First-principles data

rev-vdW-DF2//r2SCAN+rVV10 gives the reaction O-H* + MoO2Cl2 → O-MoO2Cl* + HCl at a full inhibitor layer of trimethoxy(propyl)silane (bound by Si(nPr)(OMe)3 + H* → SiC5H13O2* + CH4O; 1.6 per nm²), less one molecule per cell, on amorphous Ta$_2$O$_5$ with 4.7×10¹⁴ OH/cm² (1.27 nm² cell) (remark: not checked against measurements; one patch of a glass that a learned potential made; the slab has a lower form) a reaction energy from the separated reactants to the separated products of -0.07 eV.
HSE06-D3(BJ)//r2SCAN+rVV10 with a ωB97M-V cluster correction gives the etch step (*O)2SiF2 + ClF3(g) → (*O)SiF3 + *OClF2 (ClF3 breaking the Si-O back bond; once the site has reacted with 1 HF) on fluorine-covered α-cristobalite SiO$_2$(101) at 4.9 F atoms/nm² (1.63 nm² cell) (remark: not checked against measurements; other bonds change too) a reaction energy from separated reactants to product of -0.13 eV.
r2SCAN+rVV10//rev-vdW-DF2 predicts that the reaction cyclo[C(CH2CH3)(O)CCCHCH]* → CH3CH2C(C)(O)CHCHC* on Rh(211) (remark: not checked against measurements; the slab's lower magnetic state isn't used) has a reaction energy with each species adsorbed separately of -0.67 eV.
RPBE//rev-vdW-DF2 gives the reaction RuO(PhEt)* → Ru(PhEt)* + O* on Ru(10-15) (PhEt: ethylbenzene) (remark: this method puts whole depositions too far uphill) a reaction energy with each species adsorbed separately of -0.63 eV.
r2SCAN+rVV10 predicts that the reaction MoO2Cl2 → MoOCl2* + O* at a full inhibitor layer of butanal (bound by butanal → C4H7O* + ½ H2; 5.9 per nm²) on Mo (110), bare (1.54 nm² cell) (remark: not checked against measurements) has a ΔE, separated reactants → adsorbed products of -2.12 eV.
RPBE//r2SCAN+rVV10 predicts that the reaction N-SiH2(NEt2)* + N → N-SiH2(NEtCHMe)* + NH (hydrogen abstraction by a radical; following N-H* + SiH2(NEt2)2 → N-SiH2(NEt2)* + HNEt2; the grafted Si is bonded to one NH of the surface) on β-Si3N4(0001) with 6.0 NH2 and 6.0 NH per nm² (1.50 nm² cell) (remark: not checked against measurements) has a reaction energy from separated reactants to separated products of 0.10 eV, a reaction energy from isolated reactants to adsorbed products (before desorption) of 0.03 eV and a ΔE for desorption of the volatile product of 0.06 eV.
rev-vdW-DF2 gives SiHBr* decomposition to SiH* + Br* on the Si termination of C49-TiSi$_2$(021) in the a < c < b cell setting (remark: not checked against measurements) a reaction energy with each species adsorbed separately of -0.73 eV.
r2SCAN+rVV10//rev-vdW-DF2 gives the reaction SiF2(CH3)2* → SiF2CH3* + CH3* on W(110) (remark: not checked against measurements) a reaction energy with each species adsorbed separately of -1.35 eV.
optB88-vdW//rev-vdW-DF2 predicts that Al(N(CH$_3$)$_2$)I2* → Al(N(CH$_3$)$_2$)I* + I* on the Al/Sc-terminated Al$_3$Sc(111) surface (remark: this method puts whole depositions too far uphill) has a reaction energy with each species adsorbed separately of -0.11 eV.
r2SCAN+rVV10//rev-vdW-DF2 predicts that CH$_3$CNHCH$_2$* → CH$_3$CNHCH* + H* on Ir(111) (remark: not checked against measurements) has a reaction energy with each species adsorbed separately of -0.28 eV.
RPBE//rev-vdW-DF2 gives the reaction AlH3(N(CH3)3)* → AlH2(N(CH3)3)* + H* on Al-terminated θ-CuAl2(001) (remark: this method puts whole depositions too far uphill) a reaction energy with each species adsorbed separately of 0.25 eV.
RPBE//r2SCAN+rVV10 predicts that the reaction H* + H* → H2(g) (recombinative desorption) at neighbouring atoms of two dimers in one row (Si-H and Si-H) on H-covered Si(001)-2×1, strained by +3.0% in its plane (2.51 nm² cell) (remark: not checked against measurements) has a reaction energy to the separated products of 2.05 eV, a reaction energy, final state = products on the surface before desorption of 2.09 eV and an energy cost of desorbing the gaseous product from the surface of -0.04 eV.